DFT results

We ran r2SCAN on Cd2PtCa (Pnma) and found that its net magnetic moment is 0.0 μB per atom.
We ran r2SCAN+rVV10 on the CuSiAsS(01-15) surface (R3m) (remark: may be polar) and found that its surface energy is 0.9 J/m².
When WSc2C2 (C2/m) is calculated with r2SCAN, the formation energy is -0.5 eV per atom.
We ran r2SCAN+rVV10 on the TlDy3S(103) surface (Pnma) and found that its surface energy is 1.2 J/m².
We ran r2SCAN on the (11-21) surface of Ca2Pt6As3 (P-62m) and found that its surface energy is 1.0 J/m².
When olivine manganese(II) orthogermanate is calculated with r2SCAN+U, the theoretical least direct gap is 1.88 eV.
When α-pentatantalum trisilicide is calculated with r2SCAN+rVV10, the density is 13.09 g/cm³, the energy above competing phases is 52 meV/atom, the cohesive energy is 7.65 eV/atom and the states at Fermi level is 0.42 per eV per atom. In experiments on it, the density is 13.06 g/cm³ (given as specific gravity).
We ran r2SCAN on RuSmGe (P4/nmm) and found that its density is 8.69 g/cm³, its energy above competing phases is 33 meV/atom and its states at Fermi level is 0.71 per eV per atom.
When the (110) surface of Co4SnSb12 (Im-3) (no spin) is calculated with r2SCAN, the surface energy is 0.8 J/m².
We ran r2SCAN+rVV10 on Cd2P2Se6 (R-3) and found that its density is 5.09 g/cm³, its energy above competing phases is -88 meV/atom and its cohesive energy is 3.01 eV/atom. In the lab, it shows a density of 5.12 g/cm³ (rhombohedral, experimental density).
When Cd4GeS6 (cadmium thiogermanate) (Cc) is calculated with strained cells' stresses (r2SCAN), the longitudinal modulus, as AMSET was given it is 65 GPa.
When HfSc2N3 (Immm) (spin-orbit: if heavy) is calculated with the bands' velocities (r2SCAN, with PBEsol's spin-orbit correction), the plasma energy in r2SCAN, with any correction for spin-orbit coupling is 5.70 eV.
We ran r2SCAN, with independent particles on Ir2Pr3SrGe6 (P6/mmm) and found that its film's extinction coefficient k at 193 nm is 2.15, its film's refractive index n at 193 nm is 1.58 and its thickness for an optical density of 3 at 193 nm is 50 nm.
When BiAc (Fm-3m) (temperature: 300, mass of: Bi, mass: 74.9) is calculated with Boltzmann equation in PET-MAD, on a structure that the potential relaxed and DFT didn't, with Bi's mass set to 74.9, the ratio of the best direction's lattice thermal conductivity to the worst's at 300 K by the Boltzmann equation in a learned potential, with one element's mass changed is 1.00, the mean width of the phonons, as a share of their frequency, at 300 K by the Boltzmann equation in a learned potential, with one element's mass changed is 1.40 %, the share of the lattice thermal conductivity that is tunnelling between modes at 300 K by the Boltzmann equation in a learned potential, with one element's mass changed is 1.00 %, the share of the heat-carrying phonons' scattering that is by four-phonon collisions at 300 K by the Boltzmann equation in a learned potential, with one element's mass changed is 15.0 % and the free path beyond which half of the heat is carried at 300 K by the Boltzmann equation in a learned potential, with one element's mass changed is 49.6 nm.
We ran r2SCAN on the Zr4HfC5(001) surface (I4/mmm) and found that its surface energy is 1.7 J/m².
We ran r2SCAN+rVV10, averaged at 300 K on Bi2Ge2Se5 (P-3m1) and found that its mean hole mass is 0.31 mₑ.